crystal	case	functional	remark	E_b,H (positive if bound) w.r.t. interstitial H 1.8 Å into amorphous Si3N4 at E_F = E_V(GaN) [eV]
H-decorated V_N near the interface between Si3N4 and the polar GaN surfaces	5.1 Å into the amorphous Si3N4 from interface 1, the Ga face, (0001), of GaN against Si3N4	r²SCAN	one site in one model; includes a wider rearrangement of the stack; its rebonding leaves an atom further out short of a bond; the passivant doesn't stay bonded at the defect; its depth differs with its charge; not checked against measurements	-1.17